With PBE, we obtain for cubic Sc2PdPb (#225) a net magnetization of 0.0 μB per atom.
Calculations on orthorhombic ScSeCl (#59) with r²SCAN+rVV10 yield a net magnetization of 0.0 μB per atom.
With PBE, we obtain for tetragonal CsTl4Cl5 (#83) a net magnetization of 0.0 μB per atom.
Calculations on SrLaCuCrO5 (C2/m) with r2SCAN yield a net magnetization of 0.0 μB per atom.
Calculations on Ba2CaGe2O7 (P-421m) with r²SCANh yield a net magnetization of 0.0 μB per atom.
With r2SCAN, we obtain for tetragonal TiV2H (#129) a net magnetization of 0.0 μB per atom.
With r²SCAN+rVV10, we obtain for orthorhombic TlBi2CuTe4 (#36) a net magnetization of 0.0 μB per atom.
Calculations on Li2Ni3F8 (P63mc) with r²SCAN+U (remark: the magnetic order is undecided) yield a net magnetization of 0.0 μB per atom.